Calculated properties

[HSE06, with a core hole] monoclinic Fe2Sb4O(CO2)4F24 (space group C2), element: O: range of the O 1s binding energies over the sites in HSE06 = 3.59 eV
[HSE06, with a core hole] Ba8Al16O31 (space group P1): range of the O 1s binding energies over the sites in HSE06 = 0.55 eV